Simulation summary

Si3Ge (P-4m2) with Bi on 1.04% of the Si sites (3.8×10²⁰ cm⁻³), ordered alloy, periodic array of neutral dopants, site beside 2 Si and 2 Ge, at the undoped r2SCAN lattice, site symmetry mm2, no spin-orbit coupling / LAK on r²SCAN geometries (remark: the same calculation in HSE06 missed its lab check; another form is close in energy, and other methods may prefer it) / calculated energy gap change due to doping, between the band edges of host character -0.015 eV
amorphous indium gallium oxide with an atomic In:Ga ratio of 3:1, O atom (bonded to 4 In at 2.11 to 2.58 Å), pristine, quenched model 7 / LAK on r²SCAN geometries (remark: such values missed their lab check; a learned potential made the glass) / C_Q(¹⁷O) 3.26 MHz
gaseous WOF4(OMe2), name: (dimethyl ether)tetrafluorooxotungsten / G0W0@ωB97X-D3(BJ)//ωB97X-D3(BJ) (remark: not checked against measurements) / electron binding energy of occupied level 19, numbered downward from the highest with degenerate levels taken together 22.6 eV / electron binding energy of occupied level 20, numbered downward from the highest with degenerate levels taken together 24.8 eV / electron binding energy of occupied level 21, numbered downward from the highest with degenerate levels taken together 29.3 eV / electron binding energy of occupied level 22, numbered downward from the highest with degenerate levels taken together 33.5 eV / electron binding energy of occupied level 23, numbered downward from the highest with degenerate levels taken together 36.3 eV / electron binding energy of occupied level 24, numbered downward from the highest with degenerate levels taken together 36.9 eV
ZrCp(NMe2)3 adsorbed on bare rutile SnO2(110), undissociated, 0.78 molecules/nm² / r²SCAN+rVV10 (remark: not checked against measurements; partly dissociated, with a bond stretched by over 18%; depends on the slab's thickness) / adsorption energy, defined as E(adsorbate/surface) − E(surface) − E(free adsorbate) -3.33 eV
aqueous-phase H2O2 oxidation of the SiF3-SiH(SiH3)2 cluster model of Si at its Si-Si bond, 3 extra explicit H2O, [etchant] = 1 M, multistep oxidation pathway / r²SCAN-D4/SMD//B3LYP-D4 (remark: this method missed its lab check; the change with temperature is unreliable) / per-bond log10 TST rate (rate in s⁻¹) for 1 M etchant at T = 80 °C 7.4
β-Si3N4(0001) with 6.0 NH2 and 6.0 NH per nm², band of the C-H stretch of CH bonded to two C and Ru (the higher in wavenumber of 2 such; 2 modes per cell) at the reacting site after the step Ru(chd)(CO)3 → Ru(chd)(CO)2* + CO (chd = 1,3-cyclohexadiene), 1.5 nm² cell / rev-vdW-DF2 (remark: the product may have lower forms) / average bond length for the stretching mode 1.093 Å
amorphous indium zinc oxide with an atomic In:Zn ratio of 1:2, Zn atom (bonded to 4 O; 3.59 Å from the defect) at an O vacancy holding two H (charge +2; as one H on metal and a hydroxyl; the missing O was bonded to 2 In and 1 Zn; nearest metals Zn at 1.9 Å, In at 2.0 Å, In at 2.0 Å, In at 3.2 Å and Zn at 3.9 Å) / r²SCAN (remark: such values missed their lab check; a learned potential made the glass) / C_Q(⁶⁷Zn) 36.3 MHz / asymmetry ηQ of the quadrupole coupling tensor 0.48
HfZrO4 (hafnium zirconate) (Cmmm), Au_i defect / DD-RSH-CAM (remark: this charge state isn't settled) / nearest-neighbour Au–O distance, charge state -2 2.34 Å / nearest-neighbour Au–O distance, charge state -5 2.43 Å
clean Ni(111) single-crystal surface, ordered monolayer of the thiol C12H26S (R-SH → RS* + ½ H2, R = dodecyl) / BEEF-vdW on rev-vdW-DF2 geometries (remark: not checked against measurements; a small difference, which magnifies errors; at one density or more, not fully relaxed) / ΔE per added molecule (4.81 → 5.50 molecules/nm², ΔE < 0 favorable) -1.4 eV
surface step Mo(acac)3* → Mo(CH3C(O)CC(CH3)O)(acac)2* + H* on a slab of Mo(110) carrying 4.6 preadsorbed CH3 per nm², 1.75 nm² cell, acac: acetylacetonate / RPBE//rev-vdW-DF2 (remark: the reactant is unbound in this method, so this means little) / activation energy (Ea) relative to the adsorbed reactant state 0.74 eV
amorphous phase of In-Ga-Zn-O with 3:1:2 cation stoichiometry, O atom (bonded to 3 In and 1 Zn; 3.95 Å from the defect) at interstitial H (charge +1; as a hydroxyl; nearest metals Zn at 2.4 Å, Zn at 2.5 Å, Zn at 2.7 Å, Zn at 2.8 Å and Ga at 3.1 Å) / r²SCAN (remark: such values missed their lab check; a learned potential made the glass) / C_Q(¹⁷O) -1.85 MHz / asymmetry ηQ of the quadrupole coupling tensor 0.28
rutile GeO2 (P42/mnm), vacancy of O, net spin 0 μB at charge +2 and 1 μB at charge +1 / HISS (remark: one charge is never the lowest (negative U); such values missed their lab check) / vertical photoionisation energy for electron release from charge state +1 2.98 eV / classical (Franck-Condon) emission energy for radiative hole capture at charge +1 2.06 eV
amorphous In-Ga oxide (In:Ga = 1:5), Ga atom (bonded to 5 O at 1.89 to 2.05 Å), defect-free, quenched sample 8 / r²SCAN with semicore states (remark: such values missed their lab check; a learned potential made the glass) / nuclear quadrupole coupling constant C_Q of ⁷¹Ga 17.0 MHz
N_O in amorphous In-Ga-Zn-O (In:Ga:Zn = 5:1:3), on a threefold-coordinated O site with Zn (1.91, 1.99 Å) and In (2.25 Å) neighbors in the pristine host / r²SCAN (remark: a learned potential made the glass; not checked against measurements, and a related check on crystals missed; a single hole may be bound too weakly; one site in one model) / effective U of the defect -0.29 eV
amorphous indium zinc oxide with an atomic In:Zn ratio of 1:5, Zn atom (bonded to 4 O; 3.05 Å from the defect) at interstitial H (charge -1; as a hydroxyl; nearest metals Zn at 2.4 Å, Zn at 2.5 Å, Zn at 2.7 Å, Zn at 2.8 Å and In at 2.8 Å) / LAK on r²SCAN geometries (remark: such values missed their lab check; a learned potential made the glass; it may ionize in a larger cell; metals trap two of the electrons, and in HSE06 such forms are almost never as stable as charge +1; includes a lasting rearrangement of the glass) / C_Q(⁶⁷Zn) -27.9 MHz
the product complex of the gas-phase ligand exchange VCl4 + BH3 → VHCl3 + BH2Cl, doublet / ωB97X-D3(BJ) / S − S(separated reactants) at 298 K and 1 bar -141.3 J/(mol K) / additional inter-reactant V–B bond distance 2.16 Å / Mayer bond order (MBO) of the additional V–B bond linking the reactants 0.52 / additional inter-reactant V–H bond distance 1.83 Å / Mayer bond order (MBO) of the additional V–H bond linking the reactants 0.33 / net charge of the first reactant fragment from Hirshfeld population analysis 0.03 e